Simulation summary

At the GGA-PBEsol level, Br2 Cs2 Hf1 I4 [C2/m, No. 12] (fixed Tl2HfBr2I4 cell) (remark: without LO-TO splitting) shows a top optical phonon of 209 cm-1.

At the rigid-ion Morse (force field) level, Zn2Al2O5 [Ima2] (remark: without LO-TO splitting) shows a top optical phonon of 913 cm-1.

At the BEEF-vdW level, Ag2 Si2 Y1 [I4/mmm, No. 139] (remark: without LO-TO splitting) shows a top optical phonon of 482 cm-1.

According to PET-MAD-S 1.6 (machine-learned potential), ordered Mg0.5Cd0.5O [R3m, No. 160] (remark: without LO-TO splitting) has a top optical phonon of 564 cm-1.